According to r2SCAN+rVV10, LiHg₂GaTe₄ in I-4, tetragonal has a total magnetic moment per atom of 0.0 μB per atom.
At the r2SCAN level, Co₂ZnGa in I4/mmm, tetragonal shows a total magnetic moment per atom of 0.0 μB per atom.
At the r2SCAN+rVV10 level, KPb₂BiSe₂S₂ in R-3m, rhombohedral shows a total magnetic moment per atom of 0.0 μB per atom.
According to r2SCAN, Cu₅Sn₄ in C2/m, monoclinic has a total magnetic moment per atom of 0.0 μB per atom.
At the r2SCANh level, Ga20Sn5O39Te in Cm shows a total magnetic moment per atom of 0.0 μB per atom.
According to r2SCAN+U, monoclinic tungsten(VI) oxide in P2₁/c, monoclinic has a total magnetic moment per atom of 0.0 μB per atom.
At the r2SCAN level, Fe₃Co₂Ge₃ in P6₃/mcm, hexagonal (remark: the magnetic order is undecided) shows a total magnetic moment per atom of 1.0 μB per atom.
At the r2SCAN level, LaAu2Al2 in P4/nmm shows a total magnetic moment per atom of 0.0 μB per atom.